Ir3TeS in R3 was studied in OFR2 (remark: doubtful: it includes the strain energy of another functional's geometry), where its formation energy referenced to the R32 phases of Ir3Te2 and Ir3S2 equals 23.15 meV atom⁻¹.
ordered Ir3Te1.5S0.5 in R3 was studied in r2SCAN meta-GGA (remark: doubtful: the cell and its end members may not have kept one structure), where its formation energy referenced to the R32 phases of Ir3Te2 and Ir3S2 equals 27.71 meV atom⁻¹.